Computed values

compound  space group  system  theory  remark  result
Rh₂Si (rhodium silicide)  Pnma, no. 62  (100) face, outer planes as cut: Rh/Rh/Rh/Si at depths of 0.0/0.3/1.0/1.3 Å, axes: 5.5 × 3.9 × 7.4 Å  rev-vdW-DF2  not checked against measurements  work function 4.59 eV
am-HfO₂ with a surface OH concentration of 6.7 per nm²  -  Hf atom (bonded to 4 Cl, and to 2 O of the surface) of intact adsorbed HfCl4, coverage 0.84 × 10¹⁴ cm⁻²  r²SCAN ΔSCF on r²SCAN+rVV10 geometries  its lab check passed, but had no case like this; one small patch, and a learned potential made the glass; its calibration, in a metal, may not carry over; less sure for a transition metal in a compound  core-level Hf 4f7/2 binding energy (from the vacuum level of the adsorbate-free surface, calibrated to one measured line) 21.77 eV
single Cu adatom on the Cu_0.75W_0.25 surface alloy on Cu(111) (alloyed in the top layer only)  -  -  transition-state theory on PBEsol  not checked against measurements; the added element's arrangement is assumed  rate per path of hopping in the easiest direction (25 °C) 5.8e+10 s⁻¹
NH₂/NH-terminated a-Si₃N₄ (4.3 NH₂ nm⁻², 4.3 NH nm⁻²)  -  etch step (*N)3SiF + HF(g) + NH3(g) → (*N)2SiF2 + *NH + NH3(g) (HF breaking the Si-N back bond, with NH3 as the proton's relay), attack on the 1.74 Å bond of the Si with pre-reaction bonds to F (1.61 Å) and N (1.74, 1.74, 1.75 Å), in a cell of 1.16 nm²  HSE06-D3(BJ)//r²SCAN+rVV10  its edge-sharing tetrahedra may be unusually reactive; one patch of a glass that a learned potential made; one site of one small amorphous model; the surface is metastable, as it has a lower form  theoretical gap of the thin slab with its surface states (after the step, with any gaseous product gone) 4.72 eV; highest occupied level of the slab (after the step, with any gaseous product gone, relative to vacuum) -5.54 eV; lowest unoccupied level of the slab (after the step, with any gaseous product gone, relative to vacuum) -0.82 eV